Simulation summary

1. CrTa5 in Cmmm, orthorhombic, (100) surface plane, film thickness 9.2 Å: BEEF-vdW DOS within ~0.2 eV of E_F 1.204 states/eV per atom
2. Ni2Rh4Ti2B in I4/mmm, tetragonal, (101) surface plane, film thickness 13.2 Å: r2SCAN+rVV10 DOS within ~0.2 eV of E_F 0.828 states/eV per atom
3. BaSr3Zn2 in P4mm, (110) surface, 8.3 Å film: r2SCAN+SOC (remark: doubtful) DOS within ~0.2 eV of E_F 1.024 states/eV per atom
4. AuBa in Pnma, orthorhombic: r2SCAN DOS within ~0.2 eV of E_F 0.634 states/eV per atom
5. Al2Zn4Sc3 in C2/m, monoclinic: PBEsol DOS within ~0.2 eV of E_F 0.690 states/eV per atom
6. Zn2PdTi in F-43m, cubic, (110) surface plane, film thickness 4.3 Å: PBEsol (remark: doubtful) DOS within ~0.2 eV of E_F 0.979 states/eV per atom
7. Mn3Pt in Pm-3m, (111) surface, 4.1 Å film: r2SCAN DOS within ~0.2 eV of E_F 1.336 states/eV per atom, spin polarization near the Fermi level 44.44 %, largest local spin magnetic moment μ_spin 2.704 μB
8. Ta3Mo in I4/mmm, (100) surface, 4.6 Å film: PBEsol DOS within ~0.2 eV of E_F 1.377 states/eV per atom
9. Mg2InN in R-3m, (11-20) surface, 6.4 Å film: PBEsol DOS within ~0.2 eV of E_F 0.214 states/eV per atom
10. Rh2Mg, film with its surfaces parallel to the (10-10) planes, about 13 Å thick, with aluminum in place of the outermost magnesium: r2SCAN DOS within ~0.2 eV of E_F 0.677 states/eV per atom
11. SnPtSc in P63mc, hexagonal, (11-20) surface plane, film thickness 9.0 Å: r2SCAN DOS within ~0.2 eV of E_F 0.614 states/eV per atom
12. NbNi2Sn in Fm-3m, (110) surface, 6.5 Å film: r2SCAN DOS within ~0.2 eV of E_F 0.912 states/eV per atom